Calculated properties

Within PBEsol ΔSCF on r2SCAN+rVV10 geometries, a surface Zn atom (bonded to 3 O, and to Cl of the adsorbate; 2.6 Å below the adsorbate-free surface's top heavy atom) beside reacted TiCl4 (split into Cl3Ti (on F, O and Zn) and Cl (on Zn)) on fluorinated ZnO(10-10) (wurtzite) with F at 11.9 per nm² (coverage 0.75 per nm²) (remark: its lab check passed, but had no case like this; the surface is metastable, as it has a lower form; other products may be lower) is found to have a Zn 2p3/2 chemical shift referenced to the substrate's own Zn 2p3/2 line of 0.21 eV.